{"compound": "YMn2BC", "space_group": "Cm, monoclinic", "method": "r²SCAN", "elastic constant (C46) [GPa]": -0.1}
{"compound": "RhBi4", "space_group": "P4/nbm, tetragonal", "method": "r²SCAN+rVV10", "wavelength (dip in reflectance) [nm]": 520, "reflectance (dip in reflectance) [%]": 57}
{"compound": "KGdBeF6", "space_group": "P21/m, monoclinic", "method": "r²SCAN", "site moments (Gd) [μB]": 6.87}
{"compound": "NaRaY(BO3)2", "space_group": "R-3, rhombohedral", "method": "r²SCAN", "nearest neighbours (B–O) [Å]": 1.37, "nearest neighbours (Y–O) [Å]": 2.23, "nearest neighbours (Na–O) [Å]": 2.38, "nearest neighbours (Ra–O) [Å]": 2.88}